First-principles data

Within rev-vdW-DF2//r2SCAN+rVV10, the reaction O-ZrCl3* + NH3 → O-ZrCl2(NH2)* + HCl (co-reactant's ligand exchange; following O-H* + ZrCl4 → O-ZrCl3* + HCl; the grafted Zr is bonded to one O and one OH of the surface) on OH-terminated α-cristobalite SiO$_2$(101), 4.9 single SiOH/nm² (in-plane supercell area 1.63 nm²) (remark: not checked against measurements) is found to have an adsorption energy before reaction (negative if bound) of -1.12 eV, a reaction energy (from the separated reactants to the separated products) of 0.90 eV, a reaction energy (from the separated reactants to the separated products, at the best site found) of 0.82 eV, a reaction energy (from the separated reactants to the adsorbed products, before desorption) of 0.62 eV and a desorption energy of the gaseous product of 0.28 eV.

Within ωB97M-V//r2SCAN+rVV10, the reaction Si-H* + SiMe3(NEt2) → Si-SiMe3* + HNEt2 (ligand exchange on a hydrogen-ended surface) on Si(100)-(2×1)-H with singly H-terminated dimer atoms (in-plane supercell area 1.18 nm²) (remark: not checked against measurements) is found to have an adsorption energy before reaction (negative if bound) of -0.69 eV, a reaction energy (from the separated reactants to the separated products) of 0.07 eV, a reaction energy (from the separated reactants to the adsorbed products, before desorption) of -0.32 eV and a desorption energy of the gaseous product of 0.38 eV.

Within RPBE//r2SCAN+rVV10, the etch step (*Ge)(*GeH)(*Si)SiH + H2O(g) → (*GeH)(*Si)SiH(OH) + *GeH (H2O breaking the Si-Ge back bond) on Si$_{0.5}$Ge$_{0.5}$(100)-2×1 with one H saturating the dangling bond of each dimer atom (initial d(Si–H) = 1.49 Å, d(Si–Si) = 2.36 Å, d(Si–Ge) = 2.40 and 2.45 Å at the reacting Si, 2.40 Å bond cleaved, 1.22 nm² supercell) (remark: not checked against measurements; one random arrangement of the alloy) is found to have an adsorption energy before reaction (negative if bound) of 0.08 eV, a reaction energy (from the separated reactants to the product) of 0.53 eV and a reaction energy (from the separated reactants to the product, at the best site found) of 0.49 eV.